Computed values

1. Zn6Cd2S7Se (Cm): PBEsol enthalpy of formation -0.72 eV/atom